First-principles data

| compound | system | method | remark | result |
|---|---|---|---|---|
| a bilayer of GaSe-type GaInSe2 (Se-Ga-In-Se from the bottom) in AbbA BaaB stacking | sites lettered from the bottom, anions in capitals | r²SCAN+rVV10 | - | spacing of the atomic planes bounding the van der Waals gap 3.242 Å; interlayer breathing mode of rigid layers 24.1 cm^-1 |
| MoSSe/MoSSe bilayer (AbA BcB, bottom layer Se-Mo-S, top layer S-Mo-Se, both read upward) | P_⊥ = 8 GPa, sites bottom → top, anions uppercase | LDA | not checked against measurements | spacing of the atomic planes bounding the van der Waals gap 2.419 Å; electrostatic potential difference (vacuum above minus vacuum below) -182.6 mV; rigid-layer shear mode frequency 39.9 cm^-1; interlayer breathing mode of rigid layers 69.1 cm^-1; valence band splitting at the K point (top two bands) 200 meV; average electrostatic potential at the top-layer atoms relative to the bottom-layer atoms -178.0 mV |